Formula  Space group  System  Functional  Remark  Result
the reaction AlI2* → AlI* + I* on Cu(111)  -  -  optB88-vdW//rev-vdW-DF2  this method puts whole depositions too far uphill  reaction energy E<sub>rxn</sub>, non-interacting separate adsorbates -0.10 eV
clean Ru(0001)  -  (ethylcyclopentadienyl)(pyrrolyl)ruthenium adsorbed on a full inhibitor layer of acetylacetone (enol) (bound by Hacac → C5H7O2* + ½ H2; 2.5 per nm²), less one molecule per cell,, 1.57 nm² cell, gas at 10 Pa  transition-state theory on r2SCAN+rVV10  not checked against measurements; with estimated vibrations  log10 θ<sub>eq</sub> of the intact molecule at 250 °C, neglecting reactions -0.4
clean Ir(111)  -  H2 adsorbed, 1.02 nm² cell, gas at 10 Pa  transition-state theory on optB88-vdW//r2SCAN+rVV10  not checked against measurements  log10 θ<sub>eq</sub> of the intact molecule at 250 °C, neglecting reactions -6.1
solid Zn(C9H16NO2)2 (C9H16NO2 has SMILES CCOC([O-])=CC(C)=NC(C)C)  -  molecular crystal, space group P21/c, 4 formula units per primitive cell  r2SCAN-D4//rev-vdW-DF2  the same calculation in rev-vdW-DF2 missed its lab check on differences between like compounds  static-lattice sublimation energy 128.5 kJ mol⁻¹; estimated sublimation enthalpy ΔH<sub>sub</sub> at 298 K (static ΔE<sub>sub</sub> − 2RT) 123.5 kJ mol⁻¹; dispersion component (D4) of the static energy of sublimation 82.6 kJ mol⁻¹
reaction Rh(MeCp)(chd)* + O* → Rh(cyclo[CH2CHCHCHCHCH])(MeCp)* + OH* on Rh(211)  -  chd: 1,3-cyclohexadiene  RPBE//rev-vdW-DF2  -  E<sub>TS</sub> − E<sub>IS</sub>, with the reactants adsorbed separately as the initial state 0.87 eV
Li-doped wurtzite ZnO with 8.33% cation substitution and compensating O vacancies on 4.17% of O sites  -  stress-free, one quasi-random Zn44Li4O46 cell, single domain  HSE06  not checked against measurements  C11 179 GPa; C12 100 GPa; C13 87 GPa; C33 188 GPa; C44 37 GPa
Cl⁺ fragment ion production via e⁻ + HfCl<sub>3</sub>(NH<sub>2</sub>) → HfCl<sub>2</sub>(NH<sub>2</sub>) + Cl⁺ + 2e⁻ in the gas phase  -  -  PBE0-D3(BJ)//ωB97X-D3(BJ)  not checked against measurements  thermodynamic energy threshold E<sub>thr</sub> at 0 K 18.19 eV
HfO<sub>2</sub> glass  -  one N2 molecule, at one cell's lowest site, centred 1.87 Å from the nearest atom of the undisturbed glass, closest contact N to O 2.36 Å  rev-vdW-DF2 on r2SCAN+rVV10 geometries  not checked against measurements; a learned potential made the glass; bonds of the glass change; for the intact gas, which may also react with the glass  E(host + dissolved gas) − E(host) − E(free gas) 1.25 eV
amorphous InGaZnO4 of low density (4.75 g/cm³)  -  Ga atom (bonded to 4 O at 1.83 to 1.93 Å), defect-free, quenched sample 3  r²SCAN  such values missed their lab check; a learned potential made the glass; the sign means little, as η is near 1  ⁷¹Ga C_Q 22.7 MHz; EFG asymmetry parameter η 0.94
adsorbed C<sub>2</sub>H<sub>6</sub> on Co/Si-terminated CoSi<sub>2</sub>(110)  -  -  rev-vdW-DF2  this method missed its lab check on binding energies  ΔG<sub>ads</sub> (harmonic approximation, 200 °C, 10 Pa) 0.71 eV; ΔG<sub>ads</sub> (harmonic approximation, 300 °C, 10 Pa) 0.90 eV; ΔG<sub>ads</sub> (harmonic approximation, 400 °C, 10 Pa) 1.09 eV
clean W(110)  -  reaction MoCl5 → MoCl4* + Cl* at a full inhibitor layer of dichlorodimethylsilane (bound by SiMe2Cl2 → SiC2H6* + 2 Cl*; 2.0 per nm²), 1.48 nm² cell  optB88-vdW//r2SCAN+rVV10  not checked against measurements; the inhibitors move aside, over an unknown barrier  adsorbed-product state energy with respect to the isolated reactants -3.60 eV
amorphous indium gallium zinc oxide with an atomic ratio of In:Ga:Zn = 2:2:1  -  O atom (bonded to 2 In and 1 Ga; 3.68 Å from the defect) at interstitial H (charge -1; as a hydroxyl; nearest metals In at 2.5 Å, In at 2.7 Å, Ga at 2.8 Å, In at 2.8 Å and In at 2.9 Å)  LAK on r2SCAN geometries  such values missed their lab check; a learned potential made the glass; metals trap two of the electrons, and in HSE06 such forms are almost never as stable as charge +1  nuclear quadrupole coupling constant C_Q of ¹⁷O 4.75 MHz
polar orthorhombic (Pca21) HfO2 with Al on 6.25% of the cation sites, Sc on 6.25% of the cation sites and compensating vacancies on 3.12% of the O sites  -  stress-free, one quasi-random Hf28Al2Sc2O62 cell  r²SCAN  not checked against measurements  lattice constant a 5.208 Å; lattice constant b 5.031 Å; cell parameter c 5.054 Å
the reaction Me-amd* → CH3CNCH3* + CH3N* on Si-terminated MnP-type RhSi(011) (axes b < a < c)  -  Me-amd: N,N'-dimethylacetamidinate  rev-vdW-DF2  not checked against measurements  reaction energy E<sub>rxn</sub>, non-interacting separate adsorbates 0.93 eV
gaseous GeBr2⁺  -  doublet, cation of: dibromogermylene  ωB97X-D3(BJ)  -  harm. freq. (mode 1/3, ascending) 94 1/cm; harm. freq. (mode 2/3, ascending) 303 1/cm; harm. freq. (mode 3/3, ascending) 378 1/cm
the reaction Al(C2H5)(EtCp)* → Al(C2H5)* + (EtCp)* on Al-terminated RuAl(100)  -  -  RPBE//rev-vdW-DF2  this method puts whole depositions too far uphill  reaction energy E<sub>rxn</sub>, non-interacting separate adsorbates 0.08 eV
the reaction COOH* → COH* + O* on Mo(321)  -  -  rev-vdW-DF2  not checked against measurements  reaction energy E<sub>rxn</sub>, non-interacting separate adsorbates -1.25 eV
cleavage of the Si–O bond in Si(CH<sub>3</sub>)(OH)<sub>2</sub>-OSi(OH)<sub>3</sub>, a molecular model of low-k organosilicate glass, by aqueous HF + H<sub>3</sub>O⁺  -  3 further explicit waters, etchant at 1 mol/L, its parts already together, associative path  ωB97M-V/SMD//B3LYP-D4  this method missed its lab check  gas-phase electronic energy component of the Gibbs free energy of activation at 25 °C -114.7 kJ mol⁻¹; continuum solvation contribution to ΔG‡ at 25 °C 93.8 kJ mol⁻¹; ΔZPE‡ at 25 °C 14.8 kJ mol⁻¹; thermal enthalpy part of the Gibbs energy barrier at 25 °C -2.5 kJ mol⁻¹; −TΔS contribution to ΔG‡ at 25 °C 62.5 kJ mol⁻¹
AuClTe$_{2}$  Cmcm, orthorhombic  r²SCAN meta-GGA geometry, axes labelled b, c, a from longest to shortest  GGA-PBEsol  without dispersion, so weakly bound layers or chains may lie too far apart; its Fermi surface is small, so slight doping could change this greatly  ballistic-limit conductance per cross-sectional area, current crossing the (111) plane 0.0592 ×10¹⁵ S/m²
interstitial O in a stack of monoclinic HfO<sub>2</sub>(001) sandwiched between Ti<sub>3</sub>AlC(001) electrodes  -  4.1 Å inside the electrode from interface 1, 7.5×10¹³ per cm²  LAK  one site in one model  net Bader charge of the O atom -1.62 e
gas-phase reaction WOCl4(AsH3) → WOCl4 + AsH3  -  -  CCSD(T)//PBE0-D3(BJ)  -  bond-breaking enthalpy at 298 K 33.3 kJ mol⁻¹
SF<sub>4</sub> on bare NiSi(010), Miller indices referred to the Pnma cell with b as the short axis  -  coverage 0.89 per nm², intact  r2SCAN+rVV10  the thin slab distorts; the surface is metastable, as it has a lower form; at best metastable, as a reacted form is lower in r2SCAN+rVV10  shortest adsorbate–surface S–Si distance 2.43 Å; shortest adsorbate–surface F–Ni distance 2.06 Å; largest change in d(S–F) from the free to the adsorbed molecule 0.207 Å
wurtzite Zn<sub>0.67</sub>Mg<sub>0.33</sub>O:Y with 12.5% cation-site substitution and 6.25% of cation sites vacant for charge compensation  -  stress-free, one quasi-random Zn23Mg16Y6O48 cell  HSE06  this method missed its lab check  theoretical E<sub>g</sub> (counting any defect levels) 3.31 eV
CH<sub>4</sub> at the OH-terminated 4H-SiC(0001) surface, one OH per topmost Si  -  coverage 1.02 per nm², intact  r2SCAN+rVV10  not checked against measurements; an idealized termination  adsorbate binding energy E<sub>b</sub> (more negative = stronger binding) -0.13 eV
reaction Al(CH3CH(CH2)CH3)(N(CH3)2)* → Al(N(CH3)2)* + CH3CH(CH2)CH3* on Al-terminated Al3Ti(110)  -  -  harmonic transition-state theory on RPBE//rev-vdW-DF2  -  log10 of the rate constant of the forward reaction in s⁻¹ at 200 °C 2.2; log10 of the rate constant of the forward reaction in s⁻¹ at 300 °C 4.0; log10 of the rate constant of the forward reaction in s⁻¹ at 400 °C 5.2
α-Al<sub>2</sub>O<sub>3</sub>  -  complex of a vacant aluminum site and a chlorine substitutional on oxygen, charge -1, spin 1/2, about C1 symmetry, nucleus: Cl with 3 Al at 2.18 to 2.37 Å, part of the defect, 2.63 Å from the atom with the most spin  PBEsol on HSE06 geometries  -  ³⁵Cl nuclear quadrupole coupling constant e²qQ/h 16.5 MHz; site spin magnetisation (Voronoi-cell integration) 0.093 electrons
aqueous cleavage of the Al-N bond of [Al(OH)3-NH2]⁻ (a cluster model of AlN in an alkali) by water  -  3 further explicit waters, in pure water, hydrolysis  r2SCAN-D4/SMD//B3LYP-D4  this method missed its lab check; the metal has fewer neighbors than in many solids, so may react far more easily than its film; the metal may hold too few waters; ωB97M-V's barriers on metals are below measured ones  overall free-energy barrier ΔG‡ (25 °C, largest climb from the reactants or any earlier minimum) 9.4 kJ mol⁻¹; lg(k/s⁻¹) per bond from Eyring theory in pure H2O at 25 °C 11.2
the aqueous equilibrium [Sn(H2O)5]²⁺ + C2H4NO2⁻ ⇌ [Sn(C2H4NO2)(H2O)2]⁺ + 3 H2O  -  ligand, in any protonation state: glycinate  PBE0-D3(BJ)/SMD//B3LYP-D4 with 12 explicit outer waters  the same calculation in ωB97M-V/SMD missed its lab check; the method's mean absolute error on like measurements is 2.2 log units  log10 K<sub>assoc</sub> at T = 25 °C 6.5
the reaction CH3C(CH3)OH* → CH3C(CH2)OH* + H* on Ni(111)  -  -  r2SCAN+rVV10//rev-vdW-DF2  not checked against measurements  reaction energy E<sub>rxn</sub>, non-interacting separate adsorbates -0.38 eV
amorphous Si3N4 with 4.3 F and 4.3 NH per nm²  -  surface N atom (bonded to H and 2 Si; 1.8 Å below the surface's top heavy atom; one of 5 alike)  r2SCAN+rVV10  one small patch, and a learned potential made the glass; the surface is metastable, as it has a lower form  N–H bond length 1.01 Å; N-Si bond length (min) 1.69 Å; largest bond length d(N–Si) 1.71 Å
interstitial B at the Σ9 (221)[1-10] symmetric tilt grain boundary in CsCl-type NiAl  -  one solute atom per 0.74 nm²  RPBE  not checked against measurements; the cut leaves faces that lie above the crystal's plain ones  solute-induced change in the work of separation per solute atom in the Rice-Wang model, lowest-energy site on either fracture surface (negative = embrittling) -1.73 eV
Cu<sub>2</sub>O(100) model of the Cu native oxide, with 5.6 bridging OH sites per nm²  -  H2O adsorbed on a full inhibitor layer of bis(dimethylamino)dimethylsilane (bound by SiMe2(NMe2)2 + H* → SiC4H12N* + C2H7N; 1.4 per nm²), 1.43 nm² cell, gas at 10 Pa  transition-state theory on rev-vdW-DF2//r2SCAN+rVV10  r2SCAN+rVV10 missed its lab check on layers' densities and losses  log10 θ<sub>eq</sub> of the intact molecule at 250 °C, neglecting reactions -7.1